Within r²SCAN+rVV10, a surface O atom (bonded to 3 Zr, and to Zr of the adsorbate; 0.9 Å below the adsorbate-free surface's top heavy atom) beside the adsorbed product of the step O-H* + Zr(NEtMe)4 → O-Zr(NEtMe)3* + HNEtMe on OH-terminated m-ZrO2(-111) (4.5 bridging OH nm⁻²) (adsorbate coverage of 0.75 per nm²) (remark: the product may have lower forms) is found to have a minimum bond distance r_min(O–Zr) of 2.20 Å, a maximum O–Zr bond length of 2.34 Å and a d(O–Zr_ads) of 2.23 Å.